First-principles data

Calculations on a Si_N center in β-silicon nitride (charge 0, spin 1/2, on the N site with 3 Si at a mean 1.73 Å, about C3h symmetry, nucleus: N with 3 Si at 1.76 Å, 2.83 Å from the atom with the most spin, mean of 2 alike) with PBEsol on HSE06 geometries (remark: this charge is never the stable one) yield an isotropic ¹⁴N hyperfine coupling a of 20.4 MHz, an axial ¹⁴N hyperfine coupling b (A∥ = a + 2b) of 4.55 MHz, a quadrupole coupling eQVzz/h of ¹⁴N of -2.00 MHz and a net spin on the atom (in its Voronoi cell) of 0.100 electrons.